ordered In0.75Al0.25As (P-43m), Li_Al, alloy with an ordered atomic arrangement / HSE06 (remark: not converged with the cell's size) / emission linewidth at 300 K for electron capture by the -1 charge state: 0.32 eV